According to RPBE on rescaled rev-vdW-DF2 geometries, interstitial F in the subsurface of Al-terminated NiAl(100) (1.5 F atoms/nm², most stable site up to 2.15 Å deep) (remark: the same calculation in rev-vdW-DF2 missed its lab check on pure metals) has an energy relative to F on the surface of 4.14 eV.

At the DD-PBE0 on HSE06 geometries level, the Y-Ta pair (Y_Hf–Ta_Hf) in baddeleyite-type HfO2 (charge +1, spin 1/2, about C1 symmetry, nucleus: O with 1 Ta at 1.90 Å, 1 Hf at 2.18 Å and 1 Y at 2.21 Å, 2.88 Å from the atom with the most spin) shows an isotropic ¹⁷O hyperfine coupling a of -3.42 MHz, an axial ¹⁷O hyperfine coupling b (A∥ = a + 2b) of -3.40 MHz, a quadrupole coupling eQVzz/h of ¹⁷O of -0.84 MHz and a net spin on the atom (in its Voronoi cell) of 0.018 electrons.

According to transition-state theory on r2SCAN+rVV10 with PBEsol's prefactor, an isolated Au atom adsorbed at the B-type ledge of Zr(0001) (triangular microfacet geometry) (remark: this method missed its lab check on barriers; the slab's magnetism may be an artefact) has a rate per path of hopping on the terrace (25 °C) of 4.5e+09 s⁻¹, a rate per path of hopping on the terrace (100 °C) of 1.4e+10 s⁻¹ and a rate per path of hopping on the terrace (250 °C) of 5.2e+10 s⁻¹.

According to r2SCAN meta-GGA, an O atom (neighbours Ga at 1.81 Å (which has 3 O), Ga at 1.88 Å (4 O), Ga at 2.07 Å (4 O); 1.85 Å from the defect) at an O vacancy holding one H (charge 0; as H on metal; the missing O was bonded to 1 In and 2 Ga; nearest metals Ga at 1.7 Å, In at 2.2 Å, Ga at 2.4 Å, Ga at 3.4 Å and Ga at 3.8 Å) in a-In–Ga–Zn–O with cation ratio In:Ga:Zn = 2:3:1 (remark: not checked against measurements; a learned potential made the glass; this form is never the stable one in HSE06) has an isotropic ¹⁷O hyperfine coupling of -57.8 MHz, a principal ¹⁷O hyperfine value (smallest in size) of -44.5 MHz, a principal ¹⁷O hyperfine value (middle in size) of -45.3 MHz and a principal ¹⁷O hyperfine value (largest in size) of -83.7 MHz.

At the B3LYP-D4/C-PCM level, the first transition state in the aqueous oxidation of the Si-H bond of Si(SiH3)2(OH)-H (a cluster model of silicon) by peracetic acid with HF (3 further explicit waters, etchant at 1 mol/L, its parts already together, multistep oxidation; at this point: Si-O forms and H transfer) shows a Si-H distance (bond to the leaving group) of 1.481 Å, a magnitude of the imaginary frequency of 134 cm-1, a Si-O distance (forming bond) of 2.086 Å and an angle between the forming bond and the bond to the leaving group of 78 degrees.

At the HSE06 hybrid DFT level, the Cl-Be pair (Cl_C–Be_Si) in 4H-SiC (in its lowest form at each charge) (remark: not checked against measurements) shows a transition level above the valence band top at a hydrostatic volume change of -1.5% (0/-1) of 2.849 eV, a transition level above the valence band top at a hydrostatic volume change of +1.5% (0/-1) of 2.801 eV, a transition level above the valence band top at -2% biaxial strain in the (001) plane (0/-1) of 2.810 eV, a transition level above the valence band top at +2% biaxial strain in the (001) plane (0/-1) of 2.640 eV, a transition level above the valence band top at -1% strain under uniaxial stress along [100] in the most favourable orientation (0/-1) of 2.757 eV and a transition level above the valence band top at +1% strain under uniaxial stress along [100] in the most favourable orientation (0/-1) of 2.761 eV.

At the G0W0@ωB97X-D3(BJ)//ωB97X-D3(BJ) level, gaseous SiMe2(NMe2) (name: (dimethylamido)dimethylsilicon) (remark: not checked against measurements) shows a binding energy of occupied level 13 (counted from the highest, with levels of like energy grouped) of 16.8 eV, a binding energy of occupied level 14 (counted from the highest, with levels of like energy grouped) of 20.5 eV, a binding energy of occupied level 15 (counted from the highest, with levels of like energy grouped) of 22.0 eV, a binding energy of occupied level 16 (counted from the highest, with levels of like energy grouped) of 22.6 eV, a binding energy of occupied level 17 (counted from the highest, with levels of like energy grouped) of 23.0 eV and a binding energy of occupied level 18 (counted from the highest, with levels of like energy grouped) of 27.7 eV.

At the HSE06 hybrid DFT level, the O-Ti pair (O_i–Ti_Zr) in monoclinic ZrO2 (charge +1, spin 1/2, about C1 symmetry) shows a net spin on all the O atoms of 1.03 electrons, a net spin on all the Ti atoms of -0.01 electrons and a net spin on all the Zr atoms of -0.03 electrons.

At the CCSD(T)//ωB97X-D3(BJ) level, the ligand redistribution SiCl3CH3(g) + Al(CH3)3(g) → SiCl2(CH3)2(g) + Al(CH3)2Cl(g) (remark: not checked against measurements) shows an activation enthalpy at 298 K (from separated reactants, singlet path) of 83.3 kJ/mol.

At the r2SCAN with HSE06 band edges level, a B interstitial defect in beta-Si3N4 (P6_3/m) (in the growth that favours it most, with chemical potentials relative to the elements of -0.51 eV for B) (remark: a lower state may be missing; an unsure finite-size correction; not checked against measurements) shows a formation energy with Fermi level at valence band top (charge -4) of 23.86 eV and a formation energy with Fermi level at valence band top (charge -5) of 29.74 eV.

At the r2SCAN-D4/SMD//B3LYP-D4 level, the aqueous cleavage of the Si-C bond of SiF3-CH2NH2 (a cluster model of a low-k film, as made or after a plasma) by HF (3 further explicit waters, etchant at 1 mol/L, associative path) (remark: this method missed its lab check) shows a Gibbs energy of the product complex relative to the separated reactants (25 °C) of -179.9 kJ/mol.

At the r2SCAN meta-GGA level, the Si-S pair (Si_Ga–S_As) in ZB GaAs (charge 0, C3v symmetry) shows a mean distance from S to 3 Ga neighbours (for the defect's S, 64-site cell, one k-point) of 2.350 Å, a mean distance from Si to 3 As neighbours (for the defect's Si, 64-site cell, one k-point) of 2.438 Å and a net spin moment of 0 μB.

At the harmonic transition-state theory on optB88-vdW//rev-vdW-DF2 level, the reaction Ir(EtCp)(chd)* → Ir(chd)* + (EtCp)* on Ir(211) precovered with 7.7 O per nm² (1.82 nm² cell, chd: 1,3-cyclohexadiene) (remark: the same calculation in rev-vdW-DF2 missed its lab check on clean surfaces' barriers; an adsorbate's ring lies on the surface, and has nearly left its metal; the barrier may be too high, as the path starts above the reactants' lowest state; may be too fast, as any rise to the separated fragments isn't counted) shows a log10 of the forward rate constant in s⁻¹ (200 °C) of 8.7, a log10 of the forward rate constant in s⁻¹ (300 °C) of 9.6 and a log10 of the forward rate constant in s⁻¹ (400 °C) of 10.2.

At the transition-state theory on ωB97M-V//r2SCAN+rVV10 with a CCSD(T) cluster correction level, the reaction H2(g) + F* → H* + HF(g) (exchange with a surface group; the two bonds swap partners) at a surface Ge atom on F-covered Ge(001)-2×1 (2.56 nm² cell) (remark: not checked against measurements) shows a log10 of the rate of crossing the barrier in s⁻¹ (from the gas at 1 Torr, per free site, 300 °C) of -10.8, a log10 of the rate of crossing the barrier in s⁻¹ (from the gas at 1 Torr, per free site, 400 °C) of -8.5 and a log10 of the rate of crossing the barrier in s⁻¹ (from the gas at 1 Torr, per free site, 500 °C) of -6.9.

At the DD-r2SCAN level, the Si-As pair (Si_B–As_B) in cubic BAs (F-43m) (in its lowest form at each charge) (remark: not checked against measurements) shows a transition level above valence band (0/-1) of 1.59 eV, a pressure coefficient of the transition level's height above the valence band (0/-1) of 0 meV/GPa and a pressure coefficient of the transition level's depth below the conduction band (0/-1) of -6 meV/GPa.

According to DFT (PBEsol), F at the Cu(001)/TiN(001) coincidence interface (one solute atom per 0.83 nm², matched at 13:9 surface cells, rotated by 33.7°, TiN strained by 1.5% and 1.5%) (remark: not checked against measurements; an idealized interface, with no sites tried inside the TiN) has a segregation energy from a substitutional site in bulk Cu (negative if bound) (most stable site) of -2.06 eV.

According to r2SCAN meta-GGA, a free-standing 1.17 nm thick (001) film of TaAs (tantalum arsenide) (I4_1md) (8 atomic layers, unlike faces with the top one Ta-terminated, with 8.4 H atoms/nm² adsorbed in an ordered layer on the top face, 300 K, current along the more conductive in-plane <100> axis) (remark: not checked against measurements) has a ballistic conductance per width (Fermi level shifted by -0.2 eV) of 8.40 G₀/nm, a ballistic conductance per width (Fermi level shifted by -0.1 eV) of 8.01 G₀/nm, a ballistic conductance per width (Fermi level shifted by +0.1 eV) of 5.44 G₀/nm and a ballistic conductance per width (Fermi level shifted by +0.2 eV) of 4.72 G₀/nm.

According to LAK on r2SCAN geometries, a Ga atom (bonded to 5 O; to 4 O without the defect; 2.63 Å from the defect) at interstitial H (charge -1; as H on metal; nearest metals Ga at 1.7 Å, Ga at 1.8 Å, Ga at 2.6 Å, Ga at 2.9 Å and Ga at 3.2 Å) in amorphous Ga2O3 (remark: such values missed their lab check; a learned potential made the glass; usually not the lowest form at this charge) has a quadrupole coupling C_Q of ⁷¹Ga of 13.1 MHz.

According to r2SCAN+rVV10, the band of the umbrella of CH3 bonded to Ga (2 modes per cell) at the reacting site after the step Ga(CH3)3(g) → Ga(CH3)2* + CH3* (at two bonded surface atoms (bare Si and bare Si)) on Si(110) surface with all other sites capped by H (1.3 nm² cell) (remark: not checked against measurements; the product may have lower forms) has an infrared intensity (per cell, field normal to the surface) of 2.1 km/mol.

According to HSE06 on r2SCAN geometries, a Zn atom (bonded to 4 O; 3.13 Å from the defect) at interstitial H (charge +1; as a hydroxyl; nearest metals Ga at 2.4 Å, Ga at 2.4 Å, Ga at 2.6 Å, Ga at 2.9 Å and Ga at 2.9 Å) in gallium zinc oxide (amorphous, 2 Ga per 1 Zn) (remark: such values missed their lab check; a learned potential made the glass; includes a lasting rearrangement of the glass) has a quadrupole coupling C_Q of ⁶⁷Zn of -37.3 MHz.

At the r2SCAN meta-GGA level, an O atom (bonded to 4 Zn; 3.96 Å from the defect) at interstitial H (charge -1; as a hydroxyl; nearest metals Ga at 2.4 Å, Zn at 2.6 Å, Zn at 2.7 Å, Zn at 2.8 Å and Zn at 2.8 Å) in amorphous Ga-Zn oxide (Ga:Zn = 1:5) (remark: such values missed their lab check; a learned potential made the glass; metals trap two of the electrons, and in HSE06 such forms are almost never as stable as charge +1; includes a lasting rearrangement of the glass) shows a quadrupole coupling C_Q of ¹⁷O of 1.84 MHz and a field-gradient asymmetry η of 0.69.

At the r2SCAN+rVV10 level, a surface Ti atom (bonded to 5 N, and to Si of the adsorbate; 0.1 Å below the adsorbate-free surface's top heavy atom; one of 2 alike) beside the adsorbed product of the step SiCl3* → SiCl2* + Cl* (earlier: Si2Cl6 dissociates at its bond to SiCl3; SiCl3 = trichlorosilyl) on bare TiN (100) substrate (coverage 0.86 per nm²) (remark: the program warned about the relaxation's electronic state; the product may have lower forms) shows a shortest bond length Ti-N of 1.98 Å, a longest bond length Ti-N of 2.31 Å and a bond length Ti-Si (to the adsorbate) of 2.46 Å.

At the r2SCAN with a full core hole level, an O atom (neighbours Ga at 1.88 Å (which has 4 O), In at 2.09 Å (6 O), In at 2.28 Å (5 O)) in a-In–Ga–Zn–O with cation ratio In:Ga:Zn = 3:2:1 (defect-free, quenched sample 5, 1 eV broadening, energy scale calibrated to ZnO's measured peak) (remark: such values missed their lab check; a learned potential made the glass) shows an onset of the O K-edge absorption (where the cross-section reaches 0.25 Mb) of 531.62 eV, a centroid of the O K-edge absorption (over 528 to 548 eV) of 538.06 eV, a peak energy of the O K-edge absorption (1st of 2 peaks) of 533.5 eV and a peak energy of the O K-edge absorption (2nd of 2 peaks) of 536.8 eV.

At the PBEsol on r2SCAN+rVV10 geometries level, perovskite-phase SrZrO3 with Na occupying 1 of the Sr sites and F occupying 1 of the O sites in 8 formula units (lowest arrangement found, stress-free, space group Pm, pseudocubic axes a ≤ b ≤ c) (remark: not checked against measurements) shows a mean Born effective charge of Zr along a of 6.03 e, a mean Born effective charge of Zr along b of 5.94 e, a mean Born effective charge of Zr along c of 5.66 e, a mean Born effective charge of O along a of -2.85 e, a mean Born effective charge of O along b of -2.83 e and a mean Born effective charge of O along c of -2.66 e.

At the rev-vdW-DF2 level, an ordered monolayer of the carboxylic acid C9H18O2 (R-COOH → RCOO* + ½ H2, R = octyl) on bare Cu(110) substrate (4.46 molecules per nm², 2 per cell) (remark: this kind of calculation missed its lab check; such changes were mostly too negative; a thicker slab binds a little more weakly) shows a change in work function on coating of -0.34 eV.

According to RPBE on r2SCAN geometries, Be migration by the vacancy mechanism in OsAl (Pm-3m) (on Os's site, paired with a vacancy of Os) (remark: not checked against measurements; an upper bound; activation energies built on it missed their lab check) has a migration barrier (in all three dimensions) of 2.68 eV and a top of the highest hop in which the guest moves (above the lowest guest-vacancy pair) of 2.34 eV.

According to DD-RSH-CAM, interstitial Pd in zinc-blende ZnS (F-43m) has a distance from the Pd atom to its nearest neighbour, S (charge +2) of 2.45 Å, a distance from the Pd atom to its nearest neighbour, Zn (charge +1) of 2.55 Å and a distance from the Pd atom to its nearest neighbour, S (charge 0) of 2.39 Å.

At the ωB97M-V/SMD//B3LYP-D4 level, the GeH2(GeH3)-GeH3 + F⁻ reaction in water (Ge-Ge cleavage, Ge cluster model) (2 further explicit waters, etchant at 1 mol/L, direct path with no adduct) (remark: this method missed its lab check; no saddle was found, so a constrained structure stands in for it) shows a Gibbs energy of the second transition state relative to the separated reactants (Ge-O forms, 25 °C) of 124.3 kJ/mol.

At the B2GP-PLYP-D3(BJ)//ωB97X-D3(BJ) level, the gas-phase dissociative electron attachment e⁻ + BMe3(OMe2) → BMe2(OMe2)⁻ (as loosely held pieces) + CH3 (remark: not checked against measurements) shows a thermochemical threshold energy at 0 K of 4.35 eV.

At the PBE0-D3(BJ)//ωB97X-D3(BJ) level, the gas-phase protolysis MoH2Cp2 + CH3CH(CH3)OH → MoH(CH3CH(CH3)O)Cp2 + H2 (remark: the same calculation in ωB97M-V missed its lab check on activation energies) shows an activation enthalpy at 298 K (from separated reactants, singlet path) of 220.1 kJ/mol.

According to PW6B95-D3(BJ)//ωB97X-D3(BJ), the gas-phase addition WOF4 + SiCl(CH3)3 → W(Si(CH3)3(O))ClF4 (remark: not checked against measurements) has a reaction enthalpy at 298 K of -51.9 kJ/mol.

According to r2SCAN meta-GGA, Zn incorporated on the Ru sublattice in intermetallic RuTi (Pm-3m) has a Bader charge of Zn of -0.58 e, a magnetic moment of Zn of 0 μB, a relaxation volume of 1.4 Å³, a shortest Zn-Ti distance of 2.67 Å and a shortest Zn-Ru distance of 3.05 Å.